| formula | space group | theory | result |
|---|---|---|---|
| CaSiI4 | P2_1/m | r2SCAN+rVV10 | net spin moment 0.00 μ_B/atom |
| Sb2SiO5 | P2_1/c | GGA-PBEsol | D_calc 4.56 g cm⁻³ |
| Li2Tm3PS4 | P3m1 | r²SCAN | volume per atom 20.9 Å³/atom |
| Pd2MnIn | Fm-3m | r²SCAN | volume per atom 16.2 Å³/atom |
| AgBiF4 | I4_1/amd | r2SCAN+rVV10 | volume per atom 14.9 Å³/atom |
| Ba3In9BiTe2 | I4/mmm | r2SCAN+rVV10, from the optical spectrum | plasma frequency of the conduction electrons 4.01 eV |
| CoCu2AgAu7O2 | R3m | r2SCAN+rVV10 | D_calc 15.00 g cm⁻³; decomposition energy (negative if stable) 42 meV per atom; atomization energy per atom 4.09 eV atom⁻¹; DOS at the Fermi level 0.21 per eV per atom |
| Y2CI2 | R-3m | r2SCAN+D4 | net spin moment 0.00 μ_B/atom |